{"formula": "Cu (fcc) sigma-7 (321)[-111] symmetric tilt grain boundary with O solute", "case": "1 solute atom per 0.96 nm²", "xc": "r²SCAN", "remark": "only its sign was checked against measurements", "Rice-Wang change in the work of separation per solute atom (negative if embrittling) (solute at its most stable site on either fracture surface) [eV]": -1.15, "change in the work of separation per area (solute at its most stable site on either fracture surface) [J/m²]": -0.19}
{"formula": "Si on the Al site at the coincidence interface between RhAl(110) and O-terminated α-quartz SiO2(0001)", "case": "area per solute 1.25 nm², supercell with 10:6 surface cells, rotation angle 0°, in-plane strains in SiO2 of 0.9% and -1.1%", "xc": "PBEsol", "remark": "the same calculation in r2SCAN missed its lab check; an idealized interface, with no sites tried inside the SiO2; the partner has distorted; the conductor would break within itself first; the fracture surfaces are metastable; the bare oxygen-rich face may have a lower form", "Rice-Wang change in the work of separation per solute atom (negative if embrittling) (solute on the RhAl fracture surface) [eV]": -1.19}
{"formula": "Al-site Cu at the [001] symmetric tilt Σ5 (310) boundary in the L1₂ intermetallic Al3Sc", "case": "1 solute atom per 1.06 nm²", "xc": "RPBE", "remark": "not checked against measurements", "Rice-Wang change in the work of separation per solute atom (negative if embrittling) (solute at its most stable site on either fracture surface) [eV]": 0.38}
{"formula": "Ti at the Σ7 (321)[-111] symmetric tilt grain boundary in fcc Rh", "case": "one solute atom per 0.81 nm²", "xc": "PBEsol", "remark": "only its sign in r2SCAN was checked against measurements", "Rice-Wang change in the work of separation per solute atom (negative if embrittling) (solute at its most stable site on either fracture surface) [eV]": -0.26}
{"formula": "F at the coincidence interface of Rh(111) with N-terminated TiN(111)", "case": "one solute atom per 1.00 nm², matched at 16:13 surface cells, rotated by 13.9°, TiN strained by -0.4% and -0.4%", "xc": "RPBE", "remark": "the same calculation in r2SCAN missed its lab check; an idealized interface, with no sites tried inside the TiN; a lower, rearranged form isn't counted", "Rice-Wang change in the work of separation per solute atom (negative if embrittling) (solute on the Rh fracture surface) [eV]": -1.96}
{"formula": "fluorine at the coincidence-lattice interface between the (110) face of Mo and the (001) face of TiN", "case": "area per solute 0.84 nm², supercell with 12:10 surface cells, rotation angle 26.2°, in-plane strains in TiN of -1.9% and -4.1%", "xc": "PBEsol", "remark": "the same calculation in r2SCAN missed its lab check; an idealized interface, with no sites tried inside the TiN; the fracture surfaces are metastable", "Rice-Wang change in the work of separation per solute atom (negative if embrittling) (solute on the TiN fracture surface) [eV]": -2.35}
{"formula": "B in an interstitial site at the commensurate MoSi2(110)/TiN(111) interface, MoSi2 in its tetragonal form and TiN with Ti termination", "case": "area per solute 0.71 nm², supercell with 4:9 surface cells, rotation angle 0.1°, in-plane strains in TiN of 0.9% and 0.6%", "xc": "r²SCAN", "remark": "this method missed its lab check; an idealized interface, with no sites tried inside the TiN; the conductor would break within itself first", "Rice-Wang change in the work of separation per solute atom (negative if embrittling) (solute on the TiN fracture surface) [eV]": 0.22, "change in the work of separation per area (solute on the TiN fracture surface) [J/m²]": 0.05}
{"formula": "Ta at the coincidence interface of Mo(110) with Ta-terminated WC-type TaN(0001)", "case": "area per solute 1.05 nm², supercell with 15:14 surface cells, rotation angle 0.4°, in-plane strains in TaN of 1.4% and -0.7%", "xc": "r²SCAN", "remark": "this method missed its lab check; an idealized interface, with no sites tried inside the TaN; the host has moments that may be an artifact", "Rice-Wang change in the work of separation per solute atom (negative if embrittling) (solute on the Mo fracture surface) [eV]": -0.05, "change in the work of separation per area (solute on the Mo fracture surface) [J/m²]": -0.01}